DFT results

Sn5Se4Te in Immm was studied in MS1 (remark: doubtful: it includes the strain energy of another functional's geometry), where its enthalpy of formation equals -0.32 eV atom⁻¹.
Within PBEsol, La2Ta2C3 in C2/m is found to have an enthalpy of formation of -0.32 eV atom⁻¹.
C5H6N2O5 in P-1, No. 2 was studied in rVV10, where its enthalpy of formation equals -0.74 eV atom⁻¹.
BiF6NS2 in Cmmm, No. 65 was studied in PBEsol (remark: doubtful: it includes the strain energy of another functional's geometry), where its enthalpy of formation equals -1.23 eV atom⁻¹.
AgBr12Sb2 in P-1, No. 2 was studied in vdW-DF2, where its enthalpy of formation equals -0.57 eV atom⁻¹.
Within PET-OMAD-S (machine-learned potential), Hg3STe2 in P3m1, No. 156 is found to have an enthalpy of formation of -0.12 eV atom⁻¹.
Within optB88-vdW, BaGe2IrPt in I-4m2, No. 119 is found to have an enthalpy of formation of -0.67 eV atom⁻¹.
Within vdW-DF-C09, AgCl3K in C2/c, No. 15 (remark: doubtful: it relaxed to a cell whose proportions differ from the given one's by over 8%) is found to have an enthalpy of formation of -1.24 eV atom⁻¹.
Within BLYP, O8ScSe2Tl in P-3m1, No. 164 is found to have an enthalpy of formation of -1.14 eV atom⁻¹.
Within HSE06, I2Sr in P63/mmc, No. 194 is found to have an enthalpy of formation of -1.73 eV atom⁻¹. Experimentally, I2Sr (Pbca) has a formation enthalpy of -136.1 kcal/mol (298 K).
Within PBEsol, Fe5MnNi6 in Immm, No. 71 is found to have an enthalpy of formation of -0.03 eV atom⁻¹.
ZnHg3STe3 in R3m was studied in rVV10 (remark: doubtful: it includes the strain energy of another functional's geometry), where its enthalpy of formation equals -0.14 eV atom⁻¹.
Within r2SCAN, CoFe4In2 in R-3m, No. 166 (remark: doubtful: it includes the strain energy of another functional's geometry) is found to have an enthalpy of formation of 0.12 eV atom⁻¹.
TaW2 in Fd-3m, No. 227 was studied in MACE-MPA-0 (machine-learned potential), where its enthalpy of formation equals 0.02 eV atom⁻¹.
Ac2Cl2SeTe in P-3m1, No. 164 was studied in r2SCAN, where its enthalpy of formation equals -2.30 eV atom⁻¹.
ZrTiMn2Co2 in C2221 was studied in PBEsol, where its enthalpy of formation equals -0.30 eV atom⁻¹.
S4Se2V2W in P3m1, No. 156 was studied in LDA (remark: doubtful: it includes the strain energy of another functional's geometry), where its enthalpy of formation equals -0.92 eV atom⁻¹.
YMn2B6 in Immm was studied in r2SCAN, where its enthalpy of formation equals -0.54 eV atom⁻¹.
Within LDA, C24H16N2 in P21/c, No. 14 (remark: doubtful: it includes the strain energy of another functional's geometry) is found to have an enthalpy of formation of 0.00 eV atom⁻¹.
As4Hg2PbSi in I-42m, No. 121 was studied in r2SCAN, where its enthalpy of formation equals 0.04 eV atom⁻¹.
Within vdW-DF3-opt1, Nb2SSeTe2 in P3m1 (P3m1 order with 4% unlike pairs) (remark: doubtful: it includes the strain energy of another functional's geometry) is found to have an enthalpy of formation of -0.71 eV atom⁻¹.
Ag3Al in Pm-3m, No. 221 was studied in r2SCAN+rVV10, where its enthalpy of formation equals -0.03 eV atom⁻¹.
Within r2SCAN, BiIn2Sr2 in Cmmm, No. 65 is found to have an enthalpy of formation of -0.65 eV atom⁻¹.
RbKZnSe in F-43m was studied in MS-B86bl, where its enthalpy of formation equals -0.49 eV atom⁻¹.
Within HSE06, MgAgAlSe3 in Cm (remark: doubtful: it includes the strain energy of another functional's geometry) is found to have an enthalpy of formation of -0.97 eV atom⁻¹.
Within MACE-MPA-0 (machine-learned potential), Al3InPSb3 in Pmm2, No. 25 is found to have an enthalpy of formation of -0.21 eV atom⁻¹.
Pt2S4Te2Ti in C2/m, No. 12 was studied in rev-vdW-DF2, where its enthalpy of formation equals -0.57 eV atom⁻¹.
TaSn3S7Te in P3m1 was studied in r2SCAN+rVV10 (remark: doubtful: it includes the strain energy of another functional's geometry), where its enthalpy of formation equals -0.43 eV atom⁻¹.
Al2TaTi2W3 in C2, No. 5 was studied in optB88-vdW, where its enthalpy of formation equals -0.13 eV atom⁻¹.
Ag5Cl4F in I4/mmm, No. 139 was studied in WC, where its enthalpy of formation equals -0.60 eV atom⁻¹.
Within PBEsol, BiF9V2 in P321, No. 150 is found to have an enthalpy of formation of -2.68 eV atom⁻¹.
AsLi2Ni3 in R-3m, No. 166 was studied in HSE06 (remark: doubtful: it includes the strain energy of another functional's geometry), where its enthalpy of formation equals -0.36 eV atom⁻¹.